DFT results

Within r2SCAN+rVV10, a C dangling bond (three Si back bonds) near the interface of SiO2 with the polar faces of 4H-SiC (0.8 Å into the 4H-SiC from interface 2, the C face, (000-1), of 4H-SiC against SiO2, total charge 0, reaction: C-H + H′2 → C-H′ + HH′) (remark: one path at one site in one model; the same calculation in HSE06 missed its lab check) is found to have a forward activation energy of 3.56 eV, an activation energy for the reverse reaction, E_a,r of 3.56 eV and a reaction energy ΔE_r (E_FS − E_IS) of 0.00 eV.